First-principles data

With PBE0-D3(BJ)/SMD//B3LYP-D4, we obtain for Ga–N bond cleavage in Ga(OH)2(H2O)-NHGa(OH)2(H2O) (GaN cluster model) by HF2⁻ and NH4⁺ in aqueous solution (explicit solvation by 3 further H2O, 1 mol/L etchant with its constituents already together, a pathway other than the lowest identified, initiated by coordination of the new group to the metal) (remark: this method missed its lab check; the metal has fewer neighbors than in many solids, so may react far more easily than its film; the metal may hold too few waters; ωB97M-V's barriers on metals are below measured ones; forms with a further bridge, which can be much lower, were left out) an activation free energy at 25 °C (largest rise from the reactants or any earlier minimum) of 64.3 kJ/mol.

Calculations on a pair made of La replacing Hf and a Li interstitial defect in monoclinic HfO2 (space group P2_1/c, monoclinic) (charge 0, atom: O with 1 Li at 1.97 Å, 2 Hf at 2.00 to 2.09 Å, 1 La at 2.28 Å and 1 O at 2.56 Å, 2.0 Å from the defect) with PBEsol ΔSCF on r2SCAN geometries (remark: such values missed their lab check) yield an O 1s core-level shift relative to the same site in the perfect crystal of -0.05 eV and an O 1s core-level binding energy shift relative to the average over O sites in the perfect crystal of -0.28 eV.

With HSE06 band edges on the r2SCAN+rVV10 line-up, we obtain for (001)-oriented polar orthorhombic Hf0.5Zr0.5O2 (space group Pca2_1) between short-circuited (110)-oriented molybdenum electrodes (8 cation planes thick, ordered alloy, bcc Mo strained to fit the film, abrupt single-domain model, polarization counted from cubic fluorite, with Zn in place of all the outermost cations and 1 O removed for each outermost cation at its top interface, polarized away from the top interface) (remark: this method missed its lab check) a Φn (P pointing away from the interface) of 2.82 eV, an electron barrier height for polarization directed toward the interface of 1.80 eV, a hole injection barrier at the electrode from which the polarization points away of 2.97 eV and a hole Schottky barrier height with polarization pointing toward the interface of 3.99 eV.

Calculations on a kink in the step along [1-11] on the (110) surface of NiAl (space group Pm-3m) (unreconstructed, from the vicinal (6 5 -2) surface with kinks 8.3 Å apart and terraces 7.7 Å wide, the sort of kink that has 0.5 fewer Al atoms than the crystal and its terraces would have, for the Ni atom with 12 neighbours within 2.98 Å) with GGA-PBEsol yield an atomic shift from the bulk-truncated position perpendicular to the vicinal plane (positive toward the vacuum) of 0.02 Å, an average change from bulk in the lengths of bonds to neighboring atoms of -0.1 % and a centroid of the occupied d-projected DOS with respect to EF of -2.10 eV.

With LAK on r2SCAN geometries, we obtain for an O atom (bonded to 3 In; 3.39 Å from the defect) at interstitial H (charge +1; as a hydroxyl; nearest metals Ga at 2.3 Å, In at 2.7 Å, Ga at 3.1 Å, In at 3.3 Å and Ga at 3.3 Å) in amorphous InGaO_x (In/Ga = 1/2) (remark: such values missed their lab check; a learned potential made the glass) a nuclear quadrupole coupling constant C_Q of ¹⁷O of 4.11 MHz.

Calculations on an In atom (bonded to 5 O; to 6 O without the defect; 2.38 Å from the defect) at an O vacancy (charge +2; the missing O was bonded to 1 In and 4 Zn; nearest metals Zn at 2.0 Å, Zn at 2.1 Å, Zn at 2.3 Å, In at 2.4 Å and Zn at 3.0 Å) in amorphous InZnO_x (In/Zn = 1/3) with HSE06 on r2SCAN geometries (remark: such values missed their lab check, which had only other elements; a learned potential made the glass; includes a lasting rearrangement of the glass; the sign means little, as η is near 1) yield a ¹¹⁵In C_Q of 119 MHz.

With harmonic transition-state theory on rev-vdW-DF2, we obtain for Cl loss from SiHCl3* to give SiHCl2* and Cl* on the Si-terminated (110) facet of Mo3Si already carrying 5.9 I adatoms per nm² (periodic surface cell of 1.35 square nanometres) (remark: this method missed its lab check on clean surfaces' barriers; the layer rearranges into a higher form than its reference, and a lower one may exist; only an estimate, as no saddle converged) a log10 of the forward rate constant in s⁻¹ at 200 °C of -9.0, a log10 of the forward rate constant in s⁻¹ at 300 °C of -5.5, a log10 of the forward rate constant in s⁻¹ at 400 °C of -3.0 and a log10 of the unblocked reaction probability per gas-surface encounter at 300 °C (no blocking by the layer) of -19.2.

Calculations on a Br interstitial defect in anatase (TiO2) (lowest-energy state along the hop path) with HSE06 hybrid DFT (remark: not checked against measurements) yield a lowest principal value of the elastic dipole tensor for q = +1, EF = E_VBM (positive = expansive) of 14.9 eV, an intermediate principal value of the force dipole tensor (elastic dipole, positive for dilation of the crystal) in the +1 charge state, EF at the valence band top of 17.1 eV and a most positive principal value of the elastic dipole tensor for charge state +1, Fermi level pinned at the VBM (positive for an expansive defect) of 18.2 eV.

With HISS, we obtain for N on O's site with added H near the interface of amorphous Al2O3 on amorphous InGa3Zn2O8 (0.2 Å into the amorphous InGa3Zn2O8 from interface 1) (remark: one site in one model; includes a wider rearrangement of the stack; an unsure charge correction; the passivant doesn't stay bonded at the defect; not checked against measurements) an energy released on binding a free H atom, with the defect in charge state +4 both before and after of 4.12 eV.

With HSE06 hybrid DFT, we obtain for a Hf atom (bonded to 6 O at 1.98 to 2.34 Å; 2.3 Å from the defect's centre; 0.8 Å into the amorphous HfO2 from the interface) at an O vacancy (charge 0; 1.9 Å into the amorphous HfO2 from the interface) in a stack of amorphous HfO2 film on amorphous InGaZnO4 (remark: one small model of the interface; includes a wider rearrangement of the stack; atoms move off their sites; the carrier is trapped on other atoms nearby) an IAO partial charge on Hf in the ground state of 1.50 e.

Calculations on Ru35Zr65 as a non-crystalline solid (melt-quench model) with r2SCAN on PBEsol geometries (remark: not fully relaxed; a learned potential made the glass) yield a DOS at the Fermi level of 0.85 states/(eV atom).

Calculations on the aqueous oxidation of the Si-P bond of Si(OH)3-PH2 (a cluster model of phosphorus-doped silicon) by HO2⁻ (stepwise oxidation mechanism, 3 additional explicit waters, etchant concentration 1 mol/L) with ωB97M-V/C-PCM//B3LYP-D4 (remark: this method missed its lab check) yield an activation free energy at 25 °C (largest rise from the reactants or any earlier minimum) of 56.2 kJ/mol and a log10 of the pseudo-first-order Eyring rate constant per bond in s⁻¹ at 25 °C and 1 mol/L etchant of 3.0.